First-principles data

r2SCAN run on ordered InP0.8As0.2 [R3m], (11-20) slab, 4.2-Å-thick slab finished: theoretical band gap = 2.06 eV
LDA run on MoAs2 [I4/mmm], (100) surface, 8.4 Å film finished: theoretical band gap = 0.00 eV; vs measured: bulk MoAs2 (C2/m): band gap = 0 eV (a metal, no gap)
PBEsol run on NiAg3 [P4/mmm], (1 1 0) slab, 4.0-Å-thick slab finished: mean NN distance = 2.574 Å, slab thickness between the outermost nuclei = 2.119 Å, shortest interatomic contact = 2.452 Å
PBEsol run on ordered Hf0.5Zr0.5Mn2 [P6_3mc] finished: DOS within ~0.4 eV of E_F = 1.253 states/eV per atom, near-E_F spin polarization = 12.89 %, largest local magnetic moment (spin contribution) = 0.780 Bohr magnetons, ΔH_mix relative to ZrMn2 (P63/mmc) and HfMn2 (P63/mmc) = 0.636 meV/atom
PBE run on MgO [Fm-3m], (110) surface, 9.0 Å film finished: E_vac − E_VBM = 4.67 eV; vs measured: MgO (Fm-3m): ionisation energy = 6.7 eV (MIES)
HSE06@PBE run on HfSSe [P2/m], free-standing 2D crystal, 3 ML finished: theoretical smallest valence-to-conduction band gap at the same k-point = 1.561 eV
PBEsol run on Mg2CdZn3Te6 [P3m1], neutral O interstitial, 36-atom cell finished: maximum displacement of a host atom from its unrelaxed position = 0.718 Å
PBE0 run on Cd5S3Se2 [Cm] finished: theoretical widest band gap in the vicinity of the Fermi level = 2.363 eV, theoretical E_LUMO − E_HOMO = 2.363 eV
PBEsol run on L10 PtFe [P4/mmm], neutral Pt-site vacancy, calculated in a cell of 32 atoms (remark: not the ground state) finished: mean radial displacement of the defect's first coordination shell (positive outward) = -0.051 Å, maximum displacement of a host atom from its unrelaxed position = 0.056 Å
PBE run on hexagonal LaCl3, (0001) slab, 8.8-Å-thick slab finished: CBM depth below vacuum = 3.44 eV
PBEsol run on Nb2CN [Pmmn] finished: lattice parameter a = 3.126 Å, lattice constant b = 4.397 Å, c-axis lattice parameter = 6.274 Å, theoretical density = 8.157 g/cm^3, mean NN distance = 2.182 Å, shortest interatomic contact = 2.176 Å
HSEsol run on orthorhombic LaTaO4 finished: theoretical band gap = 4.89 eV
PBE run on LiPbOI [C2/m], (0 1 0) slab, 4.1-Å-thick slab finished: theoretical smallest valence-to-conduction band gap at the same k-point = 3.078 eV
PBE run on ordered In0.5Al0.5N [Pmc2_1], (0 1 0) slab, 11.6-Å-thick slab finished: theoretical smallest valence-to-conduction band gap at the same k-point = 1.043 eV; vs measured: In0.5Al0.5N (alloy, wurtzite, P63mc): optical gap = 2.56 eV (film, sputtered on sapphire, degenerate n-type 10^20-10^21 cm-3, Burstein-Moss shifted)
PBE run on chalcopyrite ZnSiP2 [I-42d], (1 1 0) slab, 9.6-Å-thick slab finished: E_vac − E_VBM = 5.58 eV
HSE06 run on ordered In0.2Al0.8P0.6As0.4 [Cm], (0 1 0) slab, 4.0-Å-thick slab finished: E_vac − E_VBM = 6.19 eV